## amorphous In-Zn-O with In:Zn = 1:5, O atom (bonded to 4 Zn at 1.93 to 2.49 Å), sample 3, generated by quenching, no defect introduced
HSE06 on r2SCAN geometries results
remark: such values missed their lab check; a learned potential made the glass
quadrupole coupling C_Q of ¹⁷O: 3.52 MHz

## amorphous In-Ga-Zn oxide (In:Ga:Zn = 5:1:6), In atom (bonded to 6 O at 2.12 to 2.32 Å), defect-free, quenched sample 7
HSE06 on r2SCAN geometries results
remark: such values missed their lab check, which had only other elements; a learned potential made the glass
quadrupole coupling C_Q of ¹¹⁵In: 235 MHz

## polar Pca2₁ orthorhombic ZrO2, -3% biaxially strained (011) film, homogeneous polarization reversal by polar/spacer layer interchange
r2SCAN+rVV10 results
mean travel of the anions relative to the cations: 0.609 Å
effective charge of an anion over its travel: -2.01 e

## the reaction RuF5* → RuF4* + F* on Al-terminated RuAl(100) precovered with 4.7 C2H5 per nm², 1.07 nm² cell
rev-vdW-DF2 results
remark: this method missed its lab check on clean surfaces' barriers; the layer rearranges into a higher form than its reference, and a lower one may exist
energy of the transition state relative to the gas-phase reactant: -6.95 eV
energy of the transition state less that on the clean surface, both relative to the gas: 1.33 eV

## Ni2Si (dinickel silicide) (space group No. 62), vacancy-mediated Li diffusion, at a Ni lattice site with a paired Ni vacancy, cell axes ordered b < a < c
DFT-r2SCAN results
Bader charge of Li (at the transition state): 0.82 e
magnetic moment of Li (at the transition state): 0 μB
relaxation volume (at the transition state): 0.3 Å³
shortest Li-Si distance (at the transition state): 2.36 Å
shortest Li-Ni distance (at the transition state): 2.48 Å

## O2 adsorbed on bare ZrN(100), coverage 0.73 per nm², intact
RPBE results
remark: the same calculation in r2SCAN+rVV10 missed its lab check
adsorption energy (negative if bound): -3.24 eV

## bare AlN(10-10), band of the C-H stretch of CH3 bonded to N (the highest in wavenumber of 6 such; one mode per cell) at the reacting site after the step Hf(NMe2)4 → Hf(NMe2)3* + NMe2*, 0.9 nm² cell
r2SCAN+rVV10 results
remark: the product may have lower forms
mean length of the stretching bonds: 1.082 Å
Cartesian force constant between the bond's two atoms (along the bond): 32.0 eV/Å²

## monoclinic HfO2 (space group P21/c), Sn on Hf's site next to W on Hf's site, charge 0, spin 1, about C1 symmetry, nucleus: W with 7 O at 2.02 to 2.19 Å, part of the defect and with the most spin
DFT-HSE06 results
remark: transition-metal guests' couplings missed their lab check; much of the isotropic part may be the PAW potential's error; the PAW potential made test molecules' isotropic parts too large; the orbital term is left out, and may be large; the isotropic part lacks core polarization; in a test radical the isotropic part was over 25% off the all-electron value
isotropic ¹⁸³W hyperfine coupling a: -178 MHz

## single Bi adatom at an A step (with a square microfacet) of Cu(111)
transition-state theory on PBEsol with r2SCAN+rVV10's prefactor results
remark: the same calculation in r2SCAN+rVV10 missed its lab check on barriers
rate per path of hopping along the step's foot (25 °C): 7.2e+07 s⁻¹
rate per path of hopping along the step's foot (100 °C): 5.4e+08 s⁻¹
rate per path of hopping along the step's foot (250 °C): 5.3e+09 s⁻¹
rate per path of hopping along the step's foot (400 °C): 1.9e+10 s⁻¹

## InAs (indium monoarsenide) (space group No. 216), under (110)[1-10] shear, all other stress components relaxed
RPBE results
true shear stress (at 42% shear strain): 4.03 GPa
true shear stress (at 45.5% shear strain): 3.92 GPa

## hydrogen-covered Si(001) with a (2×1) reconstruction, neutral Sb atom on Si's site, cell area 2.36 nm²
HSE06-D3(BJ)//r2SCAN+rVV10 results
remark: a state is metallic, and so sensitive to the k-mesh; its electronic state is in doubt; its k-points omit Γ, so the gap may be too wide
computed gap of the thin slab with its surface states (with Sb in the ninth atomic layer): 0.06 eV

## ZrSi2 (zirconium disilicide) (space group No. 63), Mn substituting for Zr (Mn_Zr), element-rich limits at μ_i = μ_i(pure element) or where a vacancy formation energy reaches zero, other compounds neglected
optB86b-vdW on r2SCAN geometries results
remark: not checked against measurements
solution energy (Zr-rich, Mn from bulk Mn): 2.90 eV
solution energy (Si-rich, Mn from bulk Mn): 0.89 eV

## Ge (space group Fd-3m), In on Ge's site at the 30° Shockley partial, Burgers vector 1/6⟨112⟩, line along ⟨110⟩, glide plane (111), core structure: glide set, with its core atoms paired along the line, one defect per 16.1 Å of line
DFT-r2SCAN results
remark: this method missed its lab check in Si
binding energy to the dislocation (positive if they attract, charge -1): 0.42 eV

## RuO2 (space group P42/mnm), Ar trapped at a vacancy of O, Ar next to 3 Ru and 9 O
DFT-r2SCAN results
remark: run without spin, though r2SCAN would give the crystal moments
vibrational energy ħω of Ar in the fixed host (lowest of three modes): 14 meV
vibrational energy ħω of Ar in the fixed host (middle of three modes): 41 meV
vibrational energy ħω of Ar in the fixed host (highest of three modes): 52 meV

## bare Ta(110), ordered monolayer of the alkyne C20H38 (R-C≡CH → RCC* + ½ H2, R = octadecyl), 3.72 molecules per nm², 2 per cell
BEEF-vdW on rev-vdW-DF2 geometries results
remark: this kind of calculation missed its lab check; such changes were mostly too negative
change in work function on coating: -0.91 eV

## the reaction Pt(C2H5)F5* + H* → PtF5* + C2H6* on Pt(111)
RPBE//rev-vdW-DF2 results
remark: only an estimate, as no saddle converged
activation barrier from the separately adsorbed reactants: 1.83 eV

## wz-Al0.67Sc0.33N containing substitutional C and O at anion-site fractions of 2.08% and 2.08%, respectively, unstressed, one Al32Sc16CN46O SQS, uniform polarity inversion across the flat-layer hexagonal state
HSE06 on r2SCAN+rVV10 geometries results
computed band gap (at the transition state): 2.5 eV

## bare Ru(0001), band of the symmetric C-H stretch of CH2 bonded to C and Zn (one mode per cell) at the reacting site after the step ZnEt2 → ZnEt* + Et*, 1.0 nm² cell
rev-vdW-DF2 results
remark: the product may have lower forms
mean length of the stretching bonds: 1.104 Å

## wurtzite AlN with Mg on 12.5% of the cation sites and Hf on 12.5% of the cation sites, with the dopants filling whole columns along c, stress-free, Al36Mg6Hf6N48 cell, uniform polarization reversal through the layered hexagonal structure
r2SCAN+rVV10 results
volume per cation site (at the transition state): 21.05 Å³
c/a ratio (at the transition state): 1.276
computed band gap (at the transition state): 2.6 eV

## NiAl (nickel monoaluminide) (space group No. 221), Ru-O complex (substitutional Ru and off-center substitutional O on two Ni sites), CsCl prototype, 108 sites in the supercell, d = 4.15 Å, site distance 4.05 Å, common host neighbours: 1, 4 Al + 1 Ni around O
DFT-r2SCAN results
remark: not checked against measurements; may include binding to the vacancy beside O
binding energy (positive if they attract): 0.119 eV

## α-cristobalite SiO2(101) with 4.9 single silanols per nm², reaction O-GaEt2* + H2O2 → O-GaEt(OEt)* + H2O (oxidant's insertion; following O-H* + GaEt3 → O-GaEt2* + C2H6; the grafted Ga is bonded to one O and one OH of the surface), 1.63 nm² cell
r2SCAN+rVV10 results
remark: not checked against measurements; a higher saddle may lie on the way; the saddle covers only a later part of the step
activation barrier (from the start of the path): 0.80 eV
transition-state energy (relative to the separated reactants): -3.74 eV
overall barrier (largest rise from any state to a later one, desorption included): 0.89 eV

## shorted MIM capacitor with a wurtzite Al0.86B0.14N(0001) dielectric and Ta(111) electrodes, 8 cation planes thick, ordered alloy with zigzag chains of the rarer cation, bcc Ta strained to fit the film, single domain, planes counted from the interface that the polarization points away from
r2SCAN+rVV10 results
remark: not checked against measurements; an electrode reconstructed; an interface reacted
out-of-plane polar cation-anion offset in cation plane 7: 0.55 Å
out-of-plane polar cation-anion offset in cation plane 8: 0.59 Å

## substitutional Zr on the Al site at the 180° domain wall lying in the (21-30) plane of wurtzite AlN, IDB* inversion domain boundary, kinks every 2½ unit cells, wall step by motion of these kinks, defect charge +1, 1 defect per 123 Å² of wall
r2SCAN+rVV10 results
remark: not checked against measurements
barrier for the same area of wall without the defect: 1.518 eV

## OH-covered β-Ga2O3(010) (terminal hydroxyl density 5.8 nm⁻², bridging hydroxyl density 5.8 nm⁻²), Zr atom (in Cl3Zr; bonded to 3 Cl, and to 3 O of the surface) of the adsorbed product of the step O-H* + ZrCl4 → O-ZrCl3* + HCl, surface coverage 0.73 nm⁻²
PBEsol ΔSCF on r2SCAN+rVV10 geometries results
remark: not checked against measurements; the product may have lower forms; less sure for a transition metal in a compound
core-level Zr 3d5/2 binding-energy shift (relative to Zr bonded to 4 Cl in gaseous ZrCl4): -1.98 eV